{"compound": "orthorhombic V5Ge(010)", "space_group": "No. 65", "system": "d_slab = 18.4 Å", "method": "PBEsol", "E_surf [J/m²]": 3.26}
{"compound": "orthorhombic Pd4ScLa2Si3", "space_group": "No. 21", "system": "substitutional As on the Si site (As_Si) (5-fold site), substitution level 1/9", "method": "r2SCAN", "ΔE_sub [eV]": -0.46}
{"compound": "orthorhombic BaGeO3", "space_group": "No. 19", "method": "LDA", "calculated E_gap [eV]": 3.56}
{"compound": "C54-TiSi2", "method": "optB88-vdW", "average DOS within approximately ±0.2 eV of the Fermi level [states/eV per atom]": 0.373}
{"compound": "antifluorite Mg2Ge", "space_group": "Fm-3m", "system": "S substituting for Ge, 1 in 16", "lab value": "undoped Mg2Ge (cubic, Fm-3m): band gap = 0.55 eV", "method": "BLYP", "calculated largest gap near EF [eV]": 0.309, "calculated gap between the highest occupied and lowest unoccupied levels [eV]": 0.000}
{"compound": "tetragonal AlW", "space_group": "No. 129", "method": "r2SCAN+SOC", "formation energy per atom [eV per atom]": -0.10}
{"compound": "tetragonal In2CdO4", "space_group": "No. 141", "system": "substitutional H on the O site (H_O), substitution level 1/16", "method": "HSE06", "calculated largest gap near EF [eV]": 2.758, "calculated gap between the highest occupied and lowest unoccupied levels [eV]": 0.000}
{"compound": "tetragonal GaVHf(100)", "space_group": "No. 129", "system": "d_slab = 7.4 Å", "method": "LDA", "work function [eV]": 4.14}
{"compound": "monoclinic Bi2In3Sr2(100)", "space_group": "No. 12", "system": "d_slab = 16.8 Å", "method": "PBEsol", "E_surf [J/m²]": 0.44}
{"compound": "tetragonal Pt4Mo", "space_group": "No. 139", "system": "substitutional Ag on the Pt site (Ag_Pt) (next to 12 Pt), 12.5% Ag doping", "method": "r2SCAN", "unit-cell parameter a [Å]": 2.767, "length of lattice vector c [Å]": 20.09, "mean dopant–neighbour distance over the 12 closest atoms [Å]": 2.823, "volume change per atom [%]": 0.983}
{"compound": "rhombohedral CoRuMo2Ta4", "space_group": "No. 166", "system": "neutral Mo-on-Ta antisite (Mo_Ta) (next to 3 Co, 4 Mo and 1 Ru), 32-atom simulation cell", "method": "SOGGA", "average DOS within approximately ±0.4 eV of the Fermi level [states/eV per atom]": 0.524, "spin polarisation in the vicinity of the Fermi level [%]": 17.96, "total magnetization of the cell [Bohr magnetons]": 5.404, "maximum local spin moment [Bohr magnetons]": 1.192}
{"compound": "tetragonal SnMnTl2Te4(100)", "space_group": "No. 121", "system": "d_slab = 4.2 Å", "method": "HISS", "remark": "not the ground state", "magnetization M [μB/atom]": 0.62}